surface reaction SiH₃CH₃(a) → CH₃(a) + SiH₃(a) on Si-terminated MnP-structured RhSi(011) (axes b < a < c)
functional: rev-vdW-DF2
transition-state C–Si bond length for the bond being broken: 2.35 angstrom
magnitude of the imaginary frequency at the transition state in the rigid-slab approximation: 483 1/cm
net charge on the adsorbate at the saddle point (Bader partitioning): -0.03 e
ΔE_ZPE‡ for the forward reaction: -0.06 eV

silicon-I, (Ge_Si + Cᵢ) complex, defect charge -1, Cs point symmetry
functional: PBEsol at r2SCAN's lattice
⟨d(C–Si)⟩ (defect C, 3 neighbors, 64-site cell, 1 k-point): 1.791 angstrom

near-interface oxygen vacancy in a-SiO₂/a-InGaZnO₄, structural model 2, a-InGaZnO₄ side, 0.5 Å from interface 2, local coordination 2 In + 1 Si, Fermi level at the valence band maximum of a-InGaZnO₄, O₂ molecule reference
functional: HISS
remark: one site in one model; not checked against measurements
formation energy, charge state +1: 2.94 eV
formation energy, charge state 0: 5.23 eV

MoO(H₂O)(NH₂) adsorbed on the Mo/N-terminated (001) surface of β-Mo₂N
functional: rev-vdW-DF2
remark: this method missed its lab check
reaction energy to form it from solid molybdenum and gaseous NH₃, H₂O and H₂: -2.62 eV

aqueous oxidation of the Si-Si bond of SiH(GeH3)(SiH3)-SiH3 (a cluster model of SiGe) by peracetic acid, concerted oxidation with 3 additional explicit waters, etchant concentration 1 mol L⁻¹
functional: PBE0-D3(BJ)/SMD//B3LYP-D4
remark: this method missed its lab check
free energy of the pre-reaction complex with respect to the isolated reactants at 25 °C: 21.7 kJ mol⁻¹
Gibbs energy of the transition state relative to the separated reactants (2 Si-O bonds form, Si-Si breaks, O-O breaks and 4 H transfers, 25 °C): 100.7 kJ/mol
ΔGPC relative to isolated reactants (T = 25 °C): -431.6 kJ mol⁻¹

surface reaction Ni(CH₃)Cl* + H* ⟶ NiCl* + CH₄* on the Al/Ni-terminated NiAl(110) slab
functional: harmonic transition-state theory on rev-vdW-DF2
remark: this method missed its lab check on barriers; the saddle is only one stage's, and another may be higher; DFT didn't follow the whole path
log10 of the site-normalized forward rate constant in s⁻¹ at unit coverages, 200 °C: 8.3
log10 of the site-normalized forward rate constant in s⁻¹ at unit coverages, 300 °C: 9.1
log10 of the site-normalized forward rate constant in s⁻¹ at unit coverages, 400 °C: 9.7
common logarithm of the rate constant of the back reaction in s⁻¹ per site, at 300 °C and unit coverages: 5.9

single N-for-O substitution in an amorphous oxide with cation composition In:Ga:Zn = 5:1:6, O site, original bond lengths Zn–O 2.02 Å, In–O 2.14 Å, Zn–O 2.24 Å, In–O 2.36 Å
functional: r2SCAN
remark: a learned potential made the glass; not checked against measurements, and a related check on crystals missed; one site in one model
ΔE for filling V_O with ½N₂ (q = 0 → -1, EF = E_CBM, negative if favorable): 1.30 eV
ΔE for filling V_O with ½N₂ (q = +2 → -1, EF = E_CBM, negative if favorable): 1.95 eV

bare, unpassivated (1̄11) surface of the monoclinic polymorph of ZrO₂, Cl atom (bonded to O of the surface) of reacted Cl2 (split into Cl (on O) and Cl (on Zr)), adsorbed at an areal density of 0.75/nm²
functional: r2SCAN ΔSCF on r2SCAN+rVV10 geometries
remark: its lab check passed, but had no case like this; other products may be lower; less sure, as electrons probably drifted into a level that the hole pulls down
binding energy Eb of the chlorine 2p3/2 level with respect to the vacuum level of the surface without adsorbates (calibrated to one measured line): 205.66 eV

the gas-phase dissociation InH2(NMe2) → InH(NMe2) + H
functional: B2GP-PLYP-D3(BJ)//ωB97X-D3(BJ)
remark: not checked against measurements
energy required to break the bond at T = 0 K: 2.97 eV

aqueous cleavage of the Si-O bond of SiF3-OSi(CH3)3 (a cluster model of a silylated oxide or low-k film) by acid hydrolysis with H3O⁺, 3 added explicit waters, c(etchant) = 1 mol/L, along the associative path
functional: B3LYP-D4/C-PCM
remark: this method missed its lab check
Gibbs energy change at 25 °C on going from the structure at the foot of the ωB97M-V barrier to the one at its top: 75.2 kJ mol⁻¹

wurtzite gallium(III) nitride, Coᵢ
functional: HSE06
minimum Co–N interatomic distance in charge state +2: 2.00 angstrom
minimum Co–N interatomic distance in charge state +1: 2.12 angstrom

orthorhombic HfOsSi (space group No. 46), r2SCAN-optimized geometry with lattice parameters c < a < b
functional: r2SCAN
⟨vF⟩: 4.21 ×10⁵ m/s

P in place of an interfacial Al atom in the Al₃Sc(111)/Ru(0001) coincidence cell, interfacial solute density of one atom per 0.87 nm², 3:13 surface cells in coincidence at 16.1°, ruthenium layer strained by 2.7% and 2.7%
functional: r2SCAN
remark: this method missed its lab check; an idealized interface, with no sites tried inside the Ru; the conductor would break within itself first
change in ideal work of separation per segregant atom, Rice-Wang thermodynamic model, segregant on the Al₃Sc fracture surface (negative if embrittling): -0.37 eV
segregation-induced change in W_sep per unit area (solute staying on the Al₃Sc fracture surface): -0.07 J/m^2

3C-silicon carbide (space group No. 216), Na_Si, neutral defect with 3 unpaired electrons, concentration 1 × 10²⁰ cm⁻³
functional: PBEsol (partly with r2SCAN force constants) + T-matrix and Boltzmann transport
remark: the same calculation in r2SCAN missed its lab check; leaves out scattering by the defect's spin or reorientation; the change in the bonds probably reaches beyond the atoms calculated; from a small supercell, whose images affect the defect strongly
average inverse relaxation time for phonon-defect scattering at 2 THz (mass term only): 0.0025 ns⁻¹
average inverse relaxation time for phonon-defect scattering at 3 THz (mass term only): 0.013 ns⁻¹
average inverse relaxation time for phonon-defect scattering at 4 THz (mass term only): 0.047 ns⁻¹
average inverse relaxation time for phonon-defect scattering at 6 THz (mass term only): 0.31 ns⁻¹
average inverse relaxation time for phonon-defect scattering at 8 THz (mass term only): 1.7 ns⁻¹
average inverse relaxation time for phonon-defect scattering at 12 THz (mass term only): 7.7 ns⁻¹

Si(001)-(2×1)-H surface, reaction H* + H* → H2(g) (recombinative desorption) at the two atoms of one dimer (Si-H and Ge-H), lateral cell area of 2.36 nm²
functional: transition-state theory on RPBE//r2SCAN+rVV10
remark: r2SCAN+rVV10 missed its lab check on barriers; a higher saddle may lie on the way; other bonds change too; the surface rearranged as it relaxed
common logarithm of the reaction rate constant over the barrier (s⁻¹) at T = 400 °C: -1.7
common logarithm of the reaction rate constant over the barrier (s⁻¹) at T = 600 °C: 1.8
common logarithm of the reaction rate constant over the barrier (s⁻¹) at T = 800 °C: 4.0
common logarithm of the reaction rate constant over the barrier (s⁻¹) at T = 1000 °C: 5.5

aluminum- and silicon-doped Pca2_1 HfO₂ with the two dopants on 6.25% and 3.12% of the cation sites respectively and 1.56% of the O sites vacant for charge compensation, mechanically free, single Hf₂₉Al₂SiO₆₃ SQS, monodomain, long axis as 1, polarization as 3, sign of P taken from the fluorite reference
functional: HSE06
remark: not checked against measurements; the polar phase is strongly distorted
clamped-film piezoelectric coefficient d33,f along c: -4.25 pm/V

a-InGaZnO (In:Ga:Zn = 2:1:1), In atom (bonded to 5 O at 2.05 to 2.23 Å), pristine, quenched model 1
functional: r2SCAN
remark: such values missed their lab check, which had only other elements; a learned potential made the glass
C_Q(¹¹⁵In): -254 MHz
EFG tensor asymmetry: 0.74

OH-terminated amorphous SiO₂ (4.1 OH nm⁻²), reaction O-H* + SiMe2(nBu)(NMe2) → O-SiMe2(nBu)* + HNMe2 (SiMe2(nBu)(NMe2) = butyl(dimethylamino)dimethylsilane), slab cell with a surface area of 1.45 nm²
functional: ωB97M-V//r2SCAN+rVV10
remark: r2SCAN+rVV10 missed its lab check on barriers; one patch of a glass that a learned potential made; the slab has a lower form
surface reaction barrier starting from the adsorbed state: 0.49 eV
transition-state energy referenced to the reactants at infinite separation: -0.68 eV

elementary step CH₂CCHCH* + * → CH₂CCHC* + H* on Ir(111)
functional: harmonic transition-state theory on rev-vdW-DF2
remark: this method missed its lab check on barriers
log10 of the forward rate constant in s⁻¹ at 200 °C: 9.0
log10 of the forward rate constant in s⁻¹ at 300 °C: 9.7
log10 of the forward rate constant in s⁻¹ at 400 °C: 10.2
common logarithm of the rate constant of the back reaction in s⁻¹ per site, at 300 °C and unit coverages: 8.7

(101̄4)-oriented NiCl₂ surface, reaction Ni* + Cl* + CH3OH(g) → Ni(OCH3)* + HCl(g) at a top Ni atom (originally bonded to 5 Cl), A = 1.44 nm² per surface cell
functional: HSE06-D3(BJ)//r2SCAN+rVV10
remark: not checked against measurements
reaction energy of the ligand's uptake: 0.45 eV

Ru at a Σ = 11 (332)[11̄0] symmetric tilt GB in body-centred cubic Mo, on a Mo site at a distance of 2.5 Å from the grain boundary plane, 1 solute atom per 0.93 nm² of boundary
functional: r2SCAN
remark: this method missed its lab check
segregation energy ΔE_seg from a bulk Mo substitutional site (negative if bound): -0.54 eV

β-Si3N4(0001) with 6.0 NH2 and 6.0 NH per nm², band of the twist of CH2 bonded to C and Si (mixed with the rock of CH3 bonded to C; the lower in wavenumber of 2 such; one mode per cell) at the reacting site after the step N-H* + Si(nPr)Cl3 → N-Si(nPr)Cl2* + HCl, 1.5 nm² cell
functional: rev-vdW-DF2
remark: not checked against measurements; the product may have lower forms
IIR per cell (E ⊥ surface): 22 km/mol

interstitial N at the coincidence interface of Al3Sc(111) with Si-terminated 3C-SiC(111), 1.16 nm² of interface per solute atom, surface cell ratio 4:13, relative rotation 13.9°, residual SiC strain 4.1% / 4.1%
functional: r2SCAN
remark: not checked against measurements; an idealized interface, with no sites tried inside the SiC
interstitial segregation energy from bulk Al₃Sc at the lowest-energy segregation site (negative if exothermic): -1.86 eV

the aqueous cleavage of the Ge-Ge bond of Ge(GeH3)2(OH)-GeH3 (a cluster model of germanium) by F⁻, 3 further explicit waters, etchant at 1 mol/L, direct path with no adduct
functional: ωB97M-V/C-PCM//B3LYP-D4
remark: this method missed its lab check; the change with temperature is unreliable; ωB97M-V's barriers for Ge and SiGe are far above those from measured etch rates
common logarithm of the transition-state theory (TST) rate per bond per second in 1 molar etchant at 80 °C: -6.9

third transition state in the aqueous cleavage of the Ge-O bond of Ge(OH)2F-OSiH3 (a cluster model of SiGe's oxide) by acid hydrolysis with H3O⁺, 3 further explicit waters, etchant at 1 mol/L, associative path; at this point: Ge-O breaks
functional: B3LYP-D4/C-PCM
interatomic distance r(Ge-O) for the bond to the departing group: 2.773 angstrom
absolute value of the imaginary frequency: 49 1/cm

Si dangling bond (backed by two Si and one O) with Sb in place of the Si near the interface of HfO2 on Si(001), 0.5 Å inside the Si from interface 1, where its top (001) surface meets HfO₂
functional: r2SCAN
remark: one site in one model; not checked against measurements
passivation reaction energy (negative if exothermic) exchanging atoms with rhombohedral Sb and Si (Fermi level at mid-gap of Si): -0.20 eV

a-InGaZnO (In:Ga:Zn = 2:2:1), O atom (bonded to 3 In at 2.04 to 2.13 Å), pristine, quenched model 5
functional: HSE06 on r2SCAN geometries
remark: such values missed their lab check; a learned potential made the glass
¹⁷O quadrupole coupling constant (C_Q): 5.16 MHz

reaction Ti(cyclo[CCHCHCHCHCH])(C6H6)* → Ti(C6H6)* + cyclo[CCHCHCHCHCH]* on Si-terminated C49-TiSi2(021) (axes a < c < b)
functional: harmonic transition-state theory on optB88-vdW//rev-vdW-DF2
remark: the same calculation in rev-vdW-DF2 missed its lab check on barriers
log10 of the forward rate constant in s⁻¹ at 200 °C: 8.5
log10 of the forward rate constant in s⁻¹ at 300 °C: 9.4
log10 of the forward rate constant in s⁻¹ at 400 °C: 10.0
common logarithm of the rate constant of the back reaction in s⁻¹ per site, at 300 °C and unit coverages: -0.1

gaseous WO2Et2, name: diethyldioxotungsten
functional: binary-encounter-Bethe (BEB) theory on Hartree-Fock orbitals with an ωB97M-V threshold
remark: not checked against measurements; Hartree-Fock's electronic state may differ from DFT's
maximum total ionisation cross section by electron impact: 16.8 Å²
electron ionization (EI) cross-section peak energy: 83 eV

reaction of Nb(O)(OH)₂(NHNb(O)(OH)₂) with H₂O₂ in water to yield Nb(O)(OH)₂(NH₂) and Nb(O)(OH)₂(OOH), solutes in molecular (undissociated) form, 1 M in pure water, implicit solvation only
functional: ωB97M-V/SMD//B3LYP-D4
remark: checked against only a few measurements
free energy of reaction ΔGr (T = 25 °C): -48.9 kJ mol⁻¹
electronic energy change of the reaction: -50.7 kJ mol⁻¹

antipolar o-ZrO₂ (Pbca) containing 6.25% Al and 3.12% Ce on a cation basis plus compensating V_O on 1.56% of the O sublattice, fully relaxed, single Zr₂₉Al₂CeO₆₃ SQS
functional: PBEsol
remark: not checked against measurements
relative energy with respect to the ferroelectric Pca2_1 phase: -3.2 meV per formula unit

freestanding (100)-oriented rutile TiO₂ (P42/mnm) film 8 cation layers thick, no adsorbates
functional: r2SCAN+rVV10
remark: the same calculation in HSE06 missed its lab check; the k-mesh can miss a band edge
IE from the bulk valence band edge (two-face mean): 7.71 eV